LAK with a full core hole on r²SCAN geometries run on amorphous InGaZnO_x (In/Ga/Zn molar ratio 3/1/1), O atom (neighbours Ga at 1.82 Å (which has 4 O), In at 2.07 Å (5 O), In at 2.09 Å (6 O)), defect-free, quenched sample 4, 1 eV broadening, energy scale calibrated to ZnO's measured peak (remark: such values missed their lab check; a learned potential made the glass) finished: photon energy at which the O K-edge absorption cross section first reaches 0.25 Mb = 531.96 eV, centre of gravity of the oxygen K-edge X-ray absorption spectrum over 528–548 eV = 538.78 eV, energy position of peak 1 of 4 in the O K-edge X-ray absorption near-edge structure = 534.8 eV, energy position of oxygen K-edge XANES peak 2 of 4 = 537.1 eV, O K-edge XANES peak position (peak 3 of 4) = 540.4 eV, photon energy of the 4th of 4 absorption maxima at the oxygen K edge = 545.2 eV
LAK on r²SCAN geometries run on amorphous indium gallium oxide with an atomic In:Ga ratio of 1:1, In atom (bonded to 5 O at 2.06 to 2.37 Å), defect-free, quenched sample 4 (remark: such values missed their lab check, which had only other elements; a learned potential made the glass) finished: ¹¹⁵In quadrupolar coupling constant C_Q = 200 MHz
r²SCAN+rVV10 run on bare m-HfO2(001) + 5.7 HF(ads)/nm² in a rearranged geometry, 1.05 nm² cell (remark: a rebuilt layer, which a real surface needn't reach; from a provisional projection) finished: mean H-O ICOHP for added H bonded to 1 O = -9.16 eV, mean H-O bond order (ICOBI) for added H bonded to 1 O = 0.75
a collision-limit estimate on PBE0-D3(BJ) run on gas-phase reaction [Y(NEtMe)3]2 → 2 Y(NEtMe)3 (remark: not checked against measurements) finished: upper bound on log10(k∞/s⁻¹) at 200 °C = -6.9, upper bound on log10(k∞/s⁻¹) at 300 °C = -2.3, upper bound on log10(k∞/s⁻¹) at 400 °C = 1.0
DD-PBE0 run on one F atom replacing one O atom in amorphous In-Ga-Zn oxide (In:Ga:Zn atomic ratio 2:3:1), at an O site originally bonded to Ga at 1.86 Å, Ga at 1.87 Å, In at 2.30 Å (remark: a learned potential made the glass; not checked against measurements; one site in one model) finished: V_O filling energy per ½F2 (charge 0 vacant, +1 occupied, εF at the CBM, negative if energy is released) = -4.10 eV, V_O filling energy per ½F2 (charge +2 vacant, +1 occupied, εF at the CBM, negative if energy is released) = -5.14 eV
r²SCAN-D4//rev-vdW-DF2 run on solid Si4O4Cl8 (SMILES Cl[Si]1(Cl)O[Si](Cl)(Cl)O[Si](Cl)(Cl)O[Si](Cl)(Cl)O1), molecular crystal, space group P-1, 1 formula unit per primitive cell (remark: the same calculation in rev-vdW-DF2 missed its lab check on differences between like compounds) finished: sublimation energy excluding zero-point and thermal contributions = 104.9 kJ/mol, enthalpy change on sublimation at 298 K = 100.2 kJ/mol, D4 vdW part of the vibrationless sublimation energy = 74.1 kJ/mol
r²SCAN+rVV10 run on Si(111) covered with hydrogen except at the reacting site, band of the rock of PH2 bonded to Si (one mode per cell) at the reacting site after the step PH3(g) → PH2* + H* (at two neighbouring top atoms (bare Si and bare Si)), 1.2 nm² cell (remark: the product may have lower forms) finished: harmonic frequency ω = 688 cm-1, harmonic wavenumber after deuteration (H → D) = 510 cm-1
TASK on r²SCAN geometries run on SnO2 (tetragonal, P42/mnm) with 1.04% Cl occupancy of the O site (5.7×10²⁰ cm⁻³), periodic array of neutral dopants, at the undoped r2SCAN lattice, site symmetry mm2, no spin-orbit coupling (remark: not checked against measurements; another form is close in energy, and other methods may prefer it) finished: impurity potential seen by electrons 1.07 eV from EC at a crystal momentum transfer of 0.57 Å⁻¹ (rms matrix element × V_cell) = 75 eV Å³
ωB97X-D3(BJ) run on gaseous Te(vinyl)⁻, singlet, anion of: vinyltellurium finished: zero-point vibrational energy = 1.116 eV, lowest harmonic vibrational frequency = 297 cm-1, harmonic wavenumber of the highest-frequency mode = 3194 cm-1
scalar-relativistic r²SCAN run on free pair of neutral boron and iron atoms, lowest electronic state found, relative to the separate atoms (remark: not checked against measurements) finished: potential energy of interaction with the atoms 1.4 Å apart = -1.378 eV, potential energy of interaction with the atoms 1.5 Å apart = -2.314 eV
LAK on r²SCAN geometries run on InGaZnO4 quenched into the amorphous state at 270 K ps⁻¹, Zn atom (bonded to 5 O; 2.51 Å from the defect) at interstitial H (charge +1; as a hydroxyl; nearest metals Zn at 2.5 Å, Zn at 2.5 Å, In at 2.7 Å, Ga at 3.0 Å and Ga at 3.0 Å) (remark: such values missed their lab check; a learned potential made the glass; the sign means little, as η is near 1) finished: zinc-67 quadrupolar coupling C_Q = 8.7 MHz
B2GP-PLYP-D3(BJ)//ωB97X-D3(BJ) run on gaseous Re(O)Me, name: methyloxorhenium (remark: not checked against measurements; a ground state's spin is unsure) finished: ionization energy (adiabatic) = 8.48 eV, EA_adiab = 0.94 eV, vertical photodetachment energy of the anion = 1.14 eV
HSE06 (partly with r²SCAN force constants) + T-matrix and Boltzmann transport run on ZB GaAs, Ga-site Mg (Mg_Ga), charge -1, no free-carrier scattering, 1e20 defects/cm³, 300 K, relaxation-time approximation (remark: the same calculation in r2SCAN missed its lab check on dopants that give free carriers; the defect's scattering is probably a little low) finished: phonon frequency at 50% cumulative lattice thermal conductivity = 1.6 THz, MFP at the 50% point of the phonon thermal conductivity accumulation function = 200 nm
r²SCAN + T-matrix and Boltzmann transport run on cubic InP in F-43m, In-site Be (Be_In), charge -1, no free-carrier scattering, 1e20 defects/cm³ (remark: this method missed its lab check on dopants that give free carriers; the defect's scattering is probably a little low) finished: ⟨τph-def⁻¹⟩ at 0.5 THz (IFC perturbation only) = 0.011 ns⁻¹, ⟨τph-def⁻¹⟩ at 1 THz (IFC perturbation only) = 0.33 ns⁻¹, ⟨τph-def⁻¹⟩ at 1.5 THz (IFC perturbation only) = 3.6 ns⁻¹, ⟨τph-def⁻¹⟩ at 2 THz (IFC perturbation only) = 29 ns⁻¹, ⟨τph-def⁻¹⟩ at 3 THz (IFC perturbation only) = 28 ns⁻¹
HSE06 ΔSCF on r²SCAN+rVV10 geometries run on clean (0001) face of Al2O3 in the alpha phase, Cl atom (in Cl3Hf; bonded to Hf, and to Al of the surface; Cl-Hf 2.67 Å, Cl-surface Al 2.30 Å) of the adsorbed product of the step HfCl4 → HfCl3* + Cl*, coverage 0.73 per nm² (remark: not checked against measurements; the product may have lower forms) finished: EB(Cl 2p3/2) − EB(Cl 2p3/2, Cl bonded to Hf in HfCl4 gas) = -1.97 eV
HSE06 on r²SCAN geometries run on amorphous indium zinc oxide with an atomic In:Zn ratio of 1:2, O atom (neighbours Zn at 1.96 Å (which has 4 O), Zn at 2.01 Å (4 O), In at 2.09 Å (4 O), In at 2.35 Å (5 O); 2.66 Å from the defect) at an O vacancy (charge +1; the missing O was bonded to 2 In and 2 Zn; nearest metals In at 2.0 Å, Zn at 2.1 Å, In at 2.2 Å, Zn at 2.9 Å and Zn at 3.5 Å) (remark: a learned potential made the glass; it may ionize in a larger cell; this form is never the stable one in HSE06) finished: s contribution to the local spin moment in the PAW sphere = 0.006 electrons, p-orbital spin population in the atom's PAW sphere = 0.036 electrons